Computed values

LiNbO3 (space group P21/c), +3% uniaxial strain along [010], other dimensions held by PET-OMat-S (machine-learned potential) => energy relative to the unstrained structure 4.762 meV per atom, uniaxial stress (tension positive) 3.888 GPa